Within r2SCAN+rVV10, B3 beryllium telluride (face: (1 0 0)) is found to have a {100} Wulff area fraction of 0.0 %.
Within r2SCAN, ErPt4In [F-43m, cubic] is found to have a {100} Wulff area fraction of 22 %.